With HSE06+SOC, we obtain for n-type conduction in cubic Ag3AsO4 (P-43n, cubic) a Seebeck coefficient (1e+18 cm⁻³ doping, 600 K) of -438 μV K⁻¹, a Seebeck coefficient (1e+19 cm⁻³ doping, 600 K) of -245 μV K⁻¹ and a Seebeck coefficient (1e+20 cm⁻³ doping, 600 K) of -88 μV K⁻¹.